Relaxed structures from a DFT study of interstitial O near the interface of amorphous SiO2 on amorphous InGaZnO4

They can include metastable forms and reference structures, such as a clean host or a free molecule. Learned potentials proposed many of the starting structures, and made any amorphous part.

A periodic cell (Ga20In20O151Si35Zn20, charge -1, net moment 1 μB), relaxed in r2SCAN:
246
Lattice="11 0 0 0 11 0 0 0 26.3236" pbc="T T T"
O 6.92 4.52 0.01
O 4.816 10.284 0.006
Si 9.355 10.053 0.088
O 7.664 9.945 0.162
O 9.811 0.528 0.393
O 6.779 1.863 0.466
O 1.568 7.464 0.504
Zn 8.89 2.119 0.632
O 4.688 3.715 0.581
Zn 0.47 5.764 0.599
Ga 6.323 0.123 0.746
O 2.193 2.509 0.729
O 2.168 10.448 0.799
In 5.429 5.77 0.934
O 9.564 6.015 0.972
O 6.677 7.438 1.13
O 10.028 9.017 1.165
In 8.659 7.555 1.9
Ga 0.933 8.681 1.918
Zn 2.985 3.879 2.008
In 1.906 0.997 2.196
O 9.03 3.22 2.194
O 1.051 4.717 2.212
O 6.068 10.741 2.497
O 4.298 5.383 2.666
Zn 4.632 9.355 2.735
O 2.72 8.439 2.823
Ga 10.677 3.595 2.879
O 10.948 7.444 3.07
O 0.749 10.229 3.11
O 5.986 2.816 3.166
O 0.415 1.977 3.292
O 3.523 10.92 3.314
O 3.117 2.525 3.454
Zn 7.846 2.461 3.487
Zn 3.668 6.974 3.746
O 8.162 8.539 3.659
Ga 5.537 4.483 3.793
O 6.999 5.6 3.902
Zn 7.396 10.268 3.906
In 5.028 1.188 4.031
Zn 0.762 5.883 3.966
Ga 2.249 9.847 4.147
O 8.547 0.809 4.249
O 5.149 8.183 4.259
O 10.336 4.488 4.514
In 10.634 0.603 4.673
In 9.947 8.167 4.775
O 2.423 6.12 4.925
Zn 6.828 7.384 4.884
Ga 2.556 2.216 5.198
O 6.134 10.858 5.293
O 1.755 0.554 5.378
O 4.741 4.563 5.446
In 8.372 4.909 5.379
O 7.261 3.119 5.577
O 2.734 8.998 5.665
O 10.66 9.802 5.727
O 8.578 6.937 5.82
O 4.26 1.892 5.927
O 0.191 6.943 6.026
Zn 4.994 9.293 6.005
O 1.833 3.574 6.25
O 10.09 1.833 6.335
Ga 3.146 4.974 6.314
In 7.91 1.234 6.401
Zn 10.848 3.628 6.387
Ga 1.904 7.516 6.446
Ga 5.606 3.494 6.742
O 6.204 7.949 6.967
In 2.007 10.472 7.239
O 9.407 4.753 7.275
O 3.062 6.425 7.422
O 8.254 10.444 7.364
Ga 10.004 6.593 7.462
O 6.112 1.825 7.649
O 6.549 4.912 7.639
Zn 10.11 9.725 7.607
O 4.225 10.166 7.611
Ga 4.469 0.987 7.712
O 3.95 3.888 7.896
Ga 7.522 8.841 7.894
O 1.481 8.592 8.007
O 2.693 1.285 8.162
O 9.207 8.076 8.251
Zn 10.305 1.614 8.385
Zn 5.584 6.657 8.387
O 0.311 10.974 8.449
O 8.448 2.235 8.491
Ga 2.34 3.035 8.498
Ga 7.91 4.056 8.613
O 0.49 3.227 8.738
O 0.373 6.081 8.676
In 2.214 7.041 9.35
Ga 6.748 1.549 9.484
O 4.265 7.727 9.5
Ga 10.716 4.676 9.644
O 6.846 9.234 9.579
O 4.962 0.783 9.734
Zn 4.772 4.157 9.831
In 4.742 9.675 9.822
O 6.562 3.378 9.946
O 8.884 4.971 9.907
Zn 0.839 9.828 10.03
O 3.056 3.085 10.276
O 6.219 6.216 10.382
O 3.469 5.599 10.491
O 2.79 10.207 10.799
O 10.227 10.57 10.841
O 7.577 0.818 10.946
O 1.17 8.126 10.858
In 8.319 9.784 10.927
In 3.104 1.211 11.099
Ga 7.847 5.918 11.204
O 0.475 5.04 11.275
Ga 4.7 6.786 11.331
O 9.693 2.655 11.485
Zn 2.34 4.43 11.543
O 8.905 7.369 11.623
Ga 10.534 1.06 11.912
In 7.653 2.798 11.908
O 1.237 1.744 12.041
O 4.786 8.613 11.989
In 0.069 6.998 12.228
O 5.608 2.628 12.397
Zn 10.591 3.94 12.647
O 7.459 4.784 12.607
In 2.69 8.99 12.705
O 7.578 9.548 12.85
O 2.194 6.908 12.85
O 4.487 5.889 13.078
O 3.557 1.228 13.169
O 9.911 0.132 13.444
O 2.302 4.362 13.461
Zn 8.503 7.934 13.521
Ga 5.763 9.257 13.507
O 5.909 0.209 13.622
Si 5.092 1.62 13.595
O 10.204 5.601 13.629
O 10.384 8.466 13.632
Zn 7.888 0.274 13.749
O 1.363 10.205 13.698
O 8.199 2.158 14.03
In 5.747 4.38 14
Si 3.014 5.831 13.991
In 1.916 2.285 14.065
Si 10.842 9.941 14.113
O 10.835 2.765 14.186
O 6.652 7.789 14.378
O 4.101 9.267 14.472
O 5.159 2.561 14.875
Si 9.433 2.619 14.999
O 2.398 6.94 15.05
Si 9.753 5.52 15.181
O 3.804 5.107 15.35
O 8.713 6.768 15.439
O 9.056 4.103 15.532
O 6.507 5.344 15.588
Si 7.058 6.81 15.626
O 10.439 10.078 15.695
O 2.176 2.112 16.044
Si 4.064 9.711 16.044
O 0.032 5.649 16.133
O 9.689 1.596 16.23
O 5.415 10.591 16.244
O 2.762 10.567 16.442
O 7.941 10.723 16.421
Si 9.536 0.033 16.623
Si 3.732 4.99 16.959
O 6.67 7.521 17.026
Si 2.52 1.022 17.146
O 4.221 8.518 17.112
Si 6.565 0.106 17.226
O 4.562 3.682 17.317
O 6.404 1.692 17.485
O 2.188 4.909 17.489
Si 0.677 5.467 17.578
Si 5.263 7.521 17.834
O 4.487 6.122 17.853
O 3.846 1.327 18.058
Si 5.061 2.396 18.079
O 1.307 0.919 18.219
O 9.942 10.771 18.159
O 0.671 6.945 18.255
O 10.725 4.502 18.495
O 6.527 10.405 18.689
Si 10.957 0.682 19.037
O 10.126 2.044 19.316
O 5.717 8.007 19.333
O 5.454 2.864 19.595
O 2.675 8.093 19.587
Si 1.25 7.329 19.691
Si 10.41 3.557 19.764
Si 5.915 9.531 19.89
O 3.167 3.867 20.421
O 4.41 9.939 20.36
O 0.305 10.96 20.434
O 1.485 5.974 20.531
O 0.241 8.316 20.489
O 0.693 3.488 20.735
Si 4.739 3.735 20.733
O 9.169 4.101 20.691
O 5.262 5.271 20.876
Si 3.391 8.795 20.863
Si 1.857 4.516 21.084
O 6.797 9.712 21.229
Si 0.657 9.661 21.308
O 4.093 7.613 21.746
O 2.228 9.546 21.701
O 4.95 2.982 22.148
Si 5.06 6.356 22.06
Si 8.86 3.927 22.272
O 6.541 6.903 22.357
O 7.562 3.003 22.514
O 2.024 4.691 22.675
O 10.874 9.752 22.7
O 6.129 0.779 22.849
O 8.943 7.988 22.842
Si 6.806 10.309 22.754
Si 6.154 2.374 23.029
O 10.182 3.373 23.016
O 8.578 5.364 23.034
O 8.385 10.559 23.081
Si 7.883 6.84 23.211
O 4.454 5.558 23.366
Si 9.482 9.425 23.4
O 6.142 9.3 23.805
Si 2.991 5.051 23.901
O 5.866 2.797 24.566
Si 10.609 3.408 24.585
O 2.401 6.342 24.702
O 0.797 2.339 24.812
O 3.027 3.697 24.805
O 7.581 6.883 24.812
O 9.739 9.379 24.985
O 3.052 0.926 25.117
O 2.871 9.075 25.074
O 10.94 4.905 25.166
O 9.183 3.132 25.349
Si 2.302 2.366 25.436
In 8.731 5.234 25.62
In 6.205 8.43 25.633
Si 2.778 7.563 25.706
Si 3.206 10.472 25.885
Si 6.003 3.17 26.133
O 4.328 7.259 26.196

A periodic cell (Ga20In20O151Si35Zn20), relaxed in r2SCAN:
246
Lattice="11 0 0 0 11 0 0 0 26.3236" pbc="T T T"
Si 9.337 10.086 0.121
O 4.754 10.282 0.072
O 7.643 9.972 0.168
O 6.726 1.89 0.387
O 9.777 0.555 0.475
O 1.556 7.464 0.504
Zn 8.839 2.147 0.62
O 4.65 3.748 0.572
Zn 0.458 5.776 0.592
Ga 6.293 0.155 0.722
O 2.163 2.483 0.732
O 2.095 10.41 0.8
In 5.412 5.799 0.927
O 9.552 6.02 0.996
O 6.634 7.483 1.168
O 10.008 9.033 1.185
In 8.634 7.568 1.898
Ga 0.936 8.716 1.89
Zn 3.009 3.869 1.971
In 1.901 0.989 2.195
O 9.047 3.236 2.189
O 1.074 4.72 2.187
O 6.079 10.782 2.483
O 4.314 5.399 2.669
Zn 4.642 9.369 2.68
O 2.728 8.45 2.811
Ga 10.697 3.606 2.861
O 6.016 2.837 3.145
O 10.98 7.468 3.072
O 0.753 10.243 3.126
O 0.462 2.013 3.324
O 3.529 10.922 3.302
O 3.157 2.53 3.434
Zn 7.873 2.481 3.487
Zn 3.681 6.99 3.729
O 8.175 8.541 3.674
Ga 5.572 4.504 3.769
O 7.032 5.625 3.897
Zn 0.814 5.899 3.89
Zn 7.419 10.282 3.863
In 5.049 1.201 3.992
Ga 2.268 9.833 4.135
O 8.575 0.814 4.227
O 5.153 8.214 4.232
O 10.371 4.527 4.492
In 10.66 0.597 4.647
In 9.977 8.162 4.776
O 2.435 6.127 4.908
Zn 6.844 7.398 4.861
Ga 2.579 2.206 5.163
O 6.169 10.883 5.267
O 1.781 0.553 5.377
O 4.785 4.577 5.43
In 8.405 4.936 5.375
O 7.306 3.135 5.552
O 2.69 8.996 5.683
O 10.633 9.816 5.737
O 8.611 6.953 5.85
O 4.285 1.893 5.907
Zn 5.04 9.307 5.947
O 0.212 6.977 6.082
In 7.944 1.23 6.349
O 10.131 1.858 6.29
O 1.884 3.553 6.265
Zn 10.887 3.652 6.306
Ga 3.174 4.974 6.258
Ga 1.913 7.518 6.478
Ga 5.646 3.489 6.712
O 6.233 7.929 6.899
In 2.034 10.48 7.229
O 9.468 4.757 7.27
O 3.03 6.379 7.412
O 8.214 10.47 7.408
Ga 10.03 6.605 7.494
O 6.161 1.817 7.605
O 6.622 4.9 7.608
Zn 10.077 9.802 7.602
O 4.266 10.139 7.557
Ga 4.533 0.956 7.655
Ga 7.548 8.807 7.837
O 4.029 3.905 7.881
O 1.573 8.607 8.135
O 2.772 1.263 8.194
Zn 10.387 1.657 8.313
Zn 5.665 6.586 8.301
O 9.244 8.107 8.271
O 8.514 2.21 8.436
Ga 2.415 3.037 8.428
O 0.344 10.993 8.414
Ga 7.986 4.022 8.566
O 0.579 3.238 8.744
O 0.38 6.127 8.765
Ga 6.843 1.468 9.408
In 2.293 6.954 9.36
O 4.361 7.614 9.41
O 6.878 9.096 9.543
O 5.062 0.696 9.682
Ga 10.789 4.653 9.666
In 4.794 9.585 9.729
Zn 4.86 4.115 9.817
O 6.646 3.305 9.891
O 8.952 4.905 9.899
Zn 0.928 9.659 9.913
O 3.151 3.052 10.223
O 6.282 6.081 10.364
O 3.477 5.57 10.554
O 2.835 10.131 10.678
In 8.408 9.631 10.823
O 10.339 10.363 10.801
O 7.713 0.719 10.853
In 3.172 1.136 10.933
O 1.358 8.011 11.031
Ga 7.931 5.871 11.167
O 0.54 4.983 11.326
Ga 4.79 6.734 11.26
O 9.8 2.575 11.397
Zn 2.378 4.273 11.515
O 8.976 7.315 11.62
Ga 10.588 0.935 11.764
In 7.762 2.726 11.773
O 1.292 1.614 11.929
O 4.835 8.525 11.878
O 5.734 2.562 12.316
In 0.136 6.915 12.331
Zn 10.599 3.864 12.642
O 7.617 4.704 12.562
In 2.628 8.961 12.582
O 7.612 9.496 12.737
O 3.639 1.16 13.008
O 4.574 5.758 13.044
O 9.925 0.103 13.343
O 2.189 6.885 13.335
O 2.462 4.185 13.44
Ga 5.811 9.25 13.373
Si 5.142 1.582 13.502
Zn 8.51 7.914 13.512
O 5.98 0.183 13.61
Zn 7.936 0.27 13.566
O 10.399 8.431 13.644
O 10.233 5.539 13.661
O 1.35 10.207 13.729
O 8.227 2.16 13.945
In 5.973 4.271 13.876
Si 3.12 5.65 13.864
In 1.907 2.004 13.955
O 4.039 9.48 14.138
Si 10.813 9.931 14.099
O 10.869 2.711 14.169
O 6.623 7.843 14.359
O 5.144 2.569 14.757
Si 9.444 2.586 14.953
Si 9.72 5.501 15.196
O 3.81 8.586 15.274
O 8.607 6.702 15.39
O 9.052 4.065 15.514
O 6.31 5.386 15.514
O 3.417 5.644 15.458
Si 6.944 6.823 15.595
O 10.296 10.068 15.648
O 2.174 1.979 15.925
O 9.63 1.573 16.195
O 10.979 5.722 16.172
O 5.27 10.558 16.343
Si 3.951 9.647 16.54
O 7.835 10.743 16.502
Si 9.438 0.027 16.626
O 2.631 10.514 16.788
Si 3.609 5.133 16.986
O 6.572 7.52 17.009
O 4.406 3.749 17.051
Si 2.413 1.084 17.21
Si 6.454 0.135 17.284
O 6.258 1.735 17.439
O 2.104 4.983 17.604
Si 0.573 5.504 17.648
O 4.233 8.639 17.741
O 4.487 6.12 17.945
Si 4.943 2.547 17.96
Si 5.326 7.487 18.048
O 3.725 1.491 18.091
O 9.923 10.787 18.142
O 1.158 1.186 18.221
O 0.54 6.97 18.346
O 10.626 4.486 18.494
O 6.433 10.451 18.757
Si 10.857 0.758 19.046
O 9.945 2.06 19.374
O 5.364 3.146 19.415
O 5.952 7.937 19.493
O 2.578 7.972 19.743
Si 10.332 3.565 19.79
Si 1.097 7.326 19.807
Si 5.925 9.513 19.971
O 0.301 0.019 20.403
O 3.111 4.058 20.409
O 4.385 9.824 20.391
O 0.134 8.392 20.547
O 0.662 3.429 20.699
Si 4.689 3.874 20.67
O 9.144 4.191 20.725
O 1.191 5.962 20.657
O 5.263 5.375 20.907
Si 3.319 8.759 20.951
Si 1.749 4.525 21.116
Si 0.601 9.742 21.327
O 6.787 9.792 21.3
O 2.17 9.592 21.728
O 4.02 7.62 21.884
O 4.932 3.006 22.015
Si 5.025 6.383 22.147
Si 8.826 3.998 22.299
O 7.516 3.089 22.52
O 6.486 6.956 22.487
O 1.958 4.643 22.706
O 10.807 9.892 22.704
Si 6.759 10.389 22.821
O 6.077 0.855 22.869
O 8.903 8.076 22.876
Si 6.095 2.454 22.986
O 10.148 3.413 23.02
O 8.568 5.433 23.078
O 8.326 10.641 23.189
Si 7.873 6.908 23.269
O 4.412 5.503 23.392
Si 9.445 9.513 23.44
Si 2.941 5.017 23.917
O 6.066 9.392 23.864
O 5.767 2.9 24.512
Si 10.571 3.412 24.59
O 2.367 6.32 24.711
O 0.738 2.319 24.822
O 2.975 3.664 24.819
O 7.608 6.952 24.878
O 9.757 9.444 25.015
O 2.995 0.896 25.126
O 2.843 9.062 25.066
O 10.916 4.899 25.186
O 9.135 3.147 25.338
Si 2.245 2.336 25.439
In 8.717 5.251 25.637
Si 2.756 7.55 25.697
In 6.181 8.458 25.654
Si 3.155 10.448 25.895
Si 5.948 3.212 26.087
O 4.311 7.261 26.177
O 6.882 4.55 26.31

A periodic cell (Ga20In20O151Si35Zn20), relaxed in r2SCAN:
246
Lattice="11 0 0 0 11 0 0 0 26.3236" pbc="T T T"
Si 9.336 10.094 0.111
O 4.767 10.295 0.056
O 7.643 9.978 0.173
O 6.733 1.899 0.407
O 9.778 0.56 0.477
O 1.557 7.48 0.513
Zn 8.849 2.156 0.627
O 4.655 3.756 0.571
Zn 0.458 5.789 0.595
Ga 6.297 0.163 0.728
O 2.172 2.503 0.73
O 2.114 10.43 0.804
In 5.413 5.806 0.928
O 9.551 6.033 0.997
O 6.631 7.493 1.169
O 10.013 9.034 1.167
In 8.631 7.582 1.895
Ga 0.933 8.722 1.898
Zn 3.014 3.88 1.974
In 1.907 1.004 2.195
O 9.05 3.251 2.195
O 1.076 4.736 2.195
O 6.074 10.784 2.489
O 4.316 5.408 2.678
Zn 4.641 9.373 2.696
O 2.729 8.456 2.823
Ga 10.7 3.621 2.868
O 10.98 7.478 3.084
O 0.75 10.25 3.127
O 6.014 2.847 3.162
O 0.458 2.021 3.32
O 3.529 10.928 3.314
O 3.152 2.537 3.434
Zn 7.871 2.497 3.487
Zn 3.678 6.994 3.744
O 8.177 8.551 3.674
Ga 5.572 4.515 3.784
O 7.034 5.632 3.907
Zn 0.822 5.91 3.899
Zn 7.421 10.291 3.867
In 5.048 1.205 3.999
Ga 2.263 9.843 4.142
O 8.568 0.832 4.232
O 5.152 8.218 4.253
O 10.378 4.54 4.503
In 10.655 0.612 4.648
In 9.975 8.17 4.787
O 2.434 6.141 4.935
Zn 6.846 7.404 4.871
Ga 2.571 2.215 5.164
O 6.173 10.887 5.276
O 1.769 0.561 5.377
O 4.785 4.59 5.447
In 8.418 4.95 5.38
O 7.307 3.16 5.573
O 2.667 9.008 5.696
O 10.598 9.838 5.748
O 4.275 1.895 5.903
O 8.603 6.968 5.857
Zn 5.046 9.309 5.961
O 0.207 7.001 6.11
O 10.128 1.867 6.298
O 1.881 3.564 6.262
Zn 10.888 3.661 6.326
Ga 3.174 4.981 6.284
In 7.942 1.243 6.353
Ga 1.914 7.525 6.505
Ga 5.652 3.512 6.73
O 6.223 7.929 6.934
In 2.013 10.487 7.233
O 9.467 4.777 7.286
O 3.034 6.39 7.44
Ga 10.031 6.621 7.521
O 8.185 10.495 7.454
Ga 4.522 0.961 7.641
O 6.149 1.828 7.599
Zn 10.054 9.826 7.615
O 4.263 10.139 7.561
O 6.61 4.913 7.659
O 4.018 3.904 7.892
Ga 7.533 8.818 7.861
O 2.763 1.262 8.176
O 1.595 8.617 8.17
Zn 10.38 1.662 8.328
O 9.236 8.127 8.285
O 8.506 2.219 8.433
Ga 2.414 3.027 8.447
Zn 5.694 6.605 8.379
O 0.332 10.996 8.432
Ga 7.981 4.025 8.589
O 0.579 3.245 8.742
O 0.38 6.145 8.794
Ga 6.833 1.462 9.389
In 2.31 6.953 9.392
O 4.374 7.617 9.493
O 6.861 9.073 9.577
O 5.051 0.701 9.674
Ga 10.792 4.656 9.671
In 4.778 9.601 9.721
Zn 4.856 4.108 9.827
O 6.634 3.292 9.913
O 8.958 4.878 9.922
Zn 0.953 9.649 9.941
O 3.16 3.029 10.236
O 6.303 6.112 10.442
O 3.492 5.549 10.582
O 2.857 10.127 10.717
O 7.709 0.682 10.807
In 8.426 9.634 10.81
O 10.366 10.344 10.834
In 3.205 1.127 10.985
O 1.404 8.005 11.067
Ga 7.954 5.833 11.219
O 0.552 4.94 11.338
Ga 4.786 6.714 11.338
O 9.795 2.524 11.406
Zn 2.386 4.24 11.535
O 9.065 7.26 11.58
Ga 10.619 0.912 11.81
In 7.755 2.642 11.779
O 1.318 1.615 11.946
O 4.742 8.507 12.043
O 5.742 2.404 12.332
In 0.201 6.861 12.333
Zn 10.546 3.849 12.637
O 7.634 4.609 12.566
In 2.655 8.958 12.662
O 7.666 9.46 12.743
O 3.628 1.058 13.074
O 4.615 5.673 13.069
O 2.242 6.856 13.346
O 9.923 0.058 13.37
Zn 8.666 7.869 13.449
Ga 5.945 9.058 13.441
Si 5.149 1.455 13.542
O 2.482 4.158 13.461
O 5.931 0.02 13.678
Zn 7.91 0.2 13.655
O 10.217 5.526 13.674
O 10.501 8.391 13.656
O 1.366 10.237 13.739
In 6.014 4.177 13.92
Si 3.159 5.614 13.886
In 1.923 2.012 13.984
O 8.219 2.088 13.975
O 10.868 2.651 14.123
Si 10.837 9.908 14.12
O 6.948 7.519 14.2
O 5.175 2.471 14.775
O 4.801 8.437 14.777
O 3.569 9.26 14.788
Si 9.469 2.518 14.947
Si 9.814 5.417 15.248
O 9.114 3.987 15.524
O 3.43 5.643 15.479
O 6.429 5.259 15.559
Si 7.115 6.679 15.603
O 8.767 6.583 15.669
O 10.298 10.001 15.665
O 2.161 2.05 15.961
O 0.161 5.547 16.119
O 9.695 1.515 16.186
O 5.232 10.688 16.337
Si 3.911 9.764 16.352
O 7.834 10.754 16.468
Si 9.449 10.984 16.63
O 2.603 10.578 16.799
O 6.595 7.52 16.889
O 4.464 3.755 17.027
Si 3.647 5.125 17.001
Si 2.408 1.141 17.239
Si 6.457 0.187 17.254
O 6.302 1.785 17.442
O 4.169 8.575 17.384
Si 0.64 5.436 17.646
O 2.177 4.937 17.681
O 4.529 6.127 17.922
Si 5.306 7.531 17.87
Si 4.972 2.567 17.966
O 3.733 1.535 18.105
O 9.924 10.774 18.151
O 1.152 1.223 18.253
O 0.556 6.929 18.286
O 10.649 4.46 18.489
O 6.442 10.509 18.725
Si 10.846 0.763 19.055
O 5.872 8.017 19.328
O 9.927 2.056 19.393
O 5.382 3.158 19.424
Si 1.114 7.321 19.738
O 2.588 7.986 19.653
Si 10.332 3.56 19.796
Si 5.89 9.552 19.898
O 4.346 9.87 20.291
O 0.281 0.016 20.41
O 3.121 4.036 20.438
O 0.143 8.382 20.478
O 1.232 5.971 20.613
O 0.661 3.438 20.706
Si 4.702 3.877 20.679
O 9.148 4.2 20.73
O 5.269 5.382 20.892
Si 3.319 8.772 20.869
Si 1.754 4.534 21.111
Si 0.599 9.716 21.293
O 6.726 9.768 21.258
O 2.17 9.572 21.676
O 4.047 7.653 21.803
O 4.953 3.019 22.027
Si 5.022 6.405 22.114
Si 8.831 3.994 22.302
O 7.537 3.063 22.523
O 6.486 6.96 22.471
O 1.933 4.679 22.705
O 10.823 9.832 22.686
Si 6.754 10.372 22.778
O 6.081 0.844 22.853
O 8.907 8.051 22.872
Si 6.111 2.442 22.988
O 10.158 3.423 23.025
O 8.549 5.419 23.091
O 8.334 10.618 23.099
Si 7.862 6.9 23.268
O 4.388 5.546 23.364
Si 9.445 9.498 23.411
O 6.089 9.383 23.847
Si 2.929 5.044 23.907
O 5.785 2.886 24.518
Si 10.578 3.423 24.594
O 2.361 6.339 24.718
O 0.748 2.334 24.825
O 2.98 3.687 24.806
O 7.593 6.953 24.876
O 9.735 9.471 24.991
O 3.007 0.916 25.125
O 2.845 9.079 25.071
O 10.919 4.912 25.191
O 9.144 3.154 25.345
Si 2.257 2.358 25.436
In 8.718 5.259 25.636
In 6.179 8.469 25.649
Si 2.756 7.567 25.702
Si 3.164 10.468 25.893
Si 5.957 3.215 26.09
O 4.31 7.273 26.181
O 6.886 4.556 26.312

A periodic cell (Ga20In20O151Si35Zn20, charge +1, net moment 1 μB), relaxed in r2SCAN:
246
Lattice="11 0 0 0 11 0 0 0 26.3236" pbc="T T T"
O 6.876 4.559 0.01
Si 9.314 10.097 0.12
O 4.747 10.306 0.072
O 7.621 9.983 0.186
O 6.717 1.907 0.411
O 9.76 0.566 0.466
O 1.549 7.487 0.523
Zn 8.84 2.169 0.607
O 4.636 3.766 0.578
Zn 0.448 5.794 0.588
Ga 6.279 0.171 0.736
O 2.155 2.513 0.734
O 2.098 10.432 0.821
In 5.402 5.817 0.929
O 9.544 6.038 1.002
O 6.632 7.497 1.163
O 9.999 9.05 1.188
In 8.625 7.585 1.903
Ga 0.926 8.736 1.898
Zn 3.017 3.885 1.972
In 1.91 1.012 2.203
O 9.071 3.239 2.195
O 1.079 4.743 2.196
O 6.068 10.792 2.502
O 4.329 5.415 2.692
Zn 4.636 9.38 2.697
O 2.738 8.462 2.831
Ga 10.714 3.619 2.873
O 10.987 7.49 3.095
O 6.031 2.848 3.18
O 0.749 10.253 3.153
O 3.525 10.938 3.339
O 0.487 2.033 3.361
O 3.171 2.549 3.447
Zn 7.887 2.488 3.478
Zn 3.689 7 3.748
O 8.175 8.543 3.694
Ga 5.584 4.518 3.79
O 7.046 5.635 3.929
Zn 0.832 5.918 3.889
Zn 7.428 10.291 3.859
In 5.057 1.21 4.013
Ga 2.268 9.835 4.149
O 8.575 0.828 4.237
O 5.159 8.229 4.269
O 10.394 4.537 4.516
In 10.658 0.61 4.662
In 9.982 8.176 4.796
O 2.442 6.138 4.94
Zn 6.855 7.404 4.884
Ga 2.574 2.208 5.164
O 6.2 10.898 5.295
O 1.762 0.566 5.417
In 8.433 4.939 5.388
O 4.805 4.58 5.461
O 7.321 3.155 5.6
O 2.659 9.011 5.712
O 10.545 9.851 5.785
O 4.27 1.877 5.928
O 8.622 6.956 5.884
Zn 5.066 9.317 5.964
O 0.214 7.008 6.118
O 10.116 1.867 6.313
O 1.905 3.551 6.3
Zn 10.897 3.656 6.325
Ga 3.193 4.98 6.275
In 7.929 1.219 6.355
Ga 1.922 7.517 6.51
Ga 5.681 3.513 6.747
O 6.235 7.939 6.955
O 9.476 4.762 7.313
In 2.028 10.487 7.253
O 3.047 6.379 7.444
Ga 10.016 6.628 7.51
O 6.175 1.837 7.633
O 4.272 10.148 7.561
O 8.158 10.523 7.552
Ga 4.553 0.971 7.655
O 6.629 4.904 7.691
Zn 10.036 9.844 7.659
O 4.049 3.898 7.91
Ga 7.537 8.821 7.902
O 1.618 8.611 8.188
O 2.795 1.25 8.273
Zn 10.398 1.658 8.315
O 9.234 8.123 8.314
Ga 2.424 3.045 8.417
Zn 5.702 6.588 8.366
O 8.53 2.188 8.499
O 0.351 10.994 8.466
Ga 8.006 4.004 8.608
O 0.588 3.24 8.732
O 0.377 6.164 8.796
Ga 6.901 1.415 9.441
In 2.321 6.929 9.39
O 4.382 7.61 9.495
Ga 10.808 4.658 9.647
O 6.843 9.039 9.622
O 5.103 0.681 9.693
In 4.767 9.597 9.69
Zn 4.882 4.066 9.836
O 6.677 3.268 9.94
Zn 0.925 9.589 9.923
O 8.975 4.88 9.951
O 3.14 3.048 10.239
O 6.315 6.106 10.437
O 3.527 5.552 10.593
O 2.846 10.082 10.706
In 3.101 1.103 10.823
O 10.281 10.222 10.791
In 8.355 9.497 10.931
O 7.721 0.642 10.959
O 1.414 7.989 11.082
Ga 7.953 5.825 11.217
O 0.607 4.929 11.298
Ga 4.806 6.741 11.305
O 9.783 2.513 11.395
Zn 2.468 4.251 11.582
Ga 10.494 0.833 11.677
O 9.01 7.277 11.666
In 7.763 2.709 11.82
O 1.224 1.451 11.874
O 4.75 8.518 12.04
O 5.687 2.589 12.294
In 0.228 6.836 12.314
Zn 10.78 3.723 12.589
O 7.599 4.686 12.628
In 2.66 8.963 12.683
O 3.609 1.051 12.92
O 7.525 9.263 12.923
O 4.597 5.777 13.108
O 9.88 10.978 13.311
Si 5.061 1.585 13.435
O 2.212 6.939 13.42
Ga 5.638 9.409 13.424
O 5.977 0.223 13.496
O 2.45 4.246 13.48
Zn 7.926 0.202 13.576
O 10.31 5.446 13.595
Zn 8.661 7.809 13.556
O 10.52 8.355 13.684
In 5.886 4.207 13.846
O 1.344 10.262 13.814
In 1.793 1.539 13.943
Si 3.122 5.669 13.913
O 8.236 2.091 13.975
O 10.902 2.574 14.119
Si 10.797 9.882 14.134
O 4.012 9.329 14.472
O 5.024 2.515 14.72
O 6.267 7.35 14.746
Si 9.494 2.502 14.935
Si 9.838 5.405 15.123
O 6.549 8.632 15.071
O 8.622 6.574 15.274
O 9.189 3.994 15.511
O 3.468 5.707 15.505
O 6.503 4.922 15.644
O 10.262 10 15.667
O 2.159 1.779 15.882
Si 7.102 6.328 15.888
O 0.012 5.774 16.133
Si 4.097 9.683 16.081
O 9.72 1.521 16.191
O 5.323 10.73 16.213
O 7.846 10.792 16.496
Si 9.45 0 16.655
O 2.764 10.342 16.693
O 4.539 8.399 16.949
Si 3.542 5.132 17.026
O 4.319 3.741 17.062
Si 6.459 0.245 17.234
Si 2.478 0.897 17.166
O 6.801 7.016 17.29
O 6.287 1.842 17.398
O 2.036 4.964 17.606
Si 0.532 5.546 17.642
Si 4.917 2.547 17.945
Si 5.337 7.411 17.943
O 3.773 1.404 18.018
O 4.385 6.117 18.017
O 1.247 0.926 18.209
O 9.912 10.75 18.171
O 0.524 7.027 18.295
O 10.537 4.569 18.469
O 6.378 10.549 18.694
Si 10.897 0.715 19.04
O 10.055 2.083 19.251
O 5.752 8.088 19.35
O 5.317 3.121 19.411
O 2.57 8.117 19.602
Si 10.313 3.589 19.745
Si 1.117 7.404 19.738
Si 5.834 9.632 19.903
O 4.304 9.967 20.318
O 3.101 4.05 20.434
O 0.244 0.056 20.462
O 0.131 8.425 20.508
O 1.298 6.047 20.583
O 0.637 3.53 20.658
Si 4.681 3.876 20.673
O 9.093 4.121 20.691
O 5.258 5.383 20.864
Si 3.298 8.835 20.871
Si 1.746 4.591 21.098
O 6.699 9.819 21.244
Si 0.578 9.751 21.34
O 4.027 7.671 21.747
O 2.15 9.598 21.713
O 4.941 3.029 22.024
Si 4.998 6.42 22.08
Si 8.807 3.978 22.28
O 6.459 6.979 22.44
O 7.52 3.047 22.534
O 1.896 4.714 22.695
O 10.801 9.849 22.729
Si 6.727 10.386 22.786
O 6.044 0.851 22.881
O 8.88 8.058 22.861
Si 6.087 2.45 23
O 10.145 3.433 23.006
O 8.526 5.424 23.022
O 8.306 10.623 23.11
Si 7.838 6.896 23.235
O 4.353 5.567 23.326
Si 9.412 9.496 23.426
O 6.063 9.378 23.838
Si 2.904 5.06 23.897
O 5.762 2.91 24.524
Si 10.558 3.441 24.579
O 2.349 6.348 24.727
O 0.727 2.353 24.826
O 2.958 3.699 24.792
O 7.564 6.931 24.846
O 9.689 9.444 25.008
O 2.981 0.924 25.136
O 2.828 9.089 25.081
O 10.894 4.931 25.179
O 9.121 3.172 25.328
Si 2.236 2.372 25.436
In 8.7 5.274 25.639
In 6.175 8.47 25.642
Si 2.746 7.577 25.709
Si 3.146 10.477 25.903
Si 5.941 3.225 26.099
O 4.302 7.284 26.184
